First-principles data

r2SCAN+rVV10 run on Ni2In (space group Fd-3m), on the lattice of Cu2In finished: density of electronic states g(E) within roughly 0.2 eV on either side of the Fermi level = 1.155 states/eV per atom, electron spin polarization in an energy window around EF = -54.90 %, largest on-site spin moment = 0.319 μB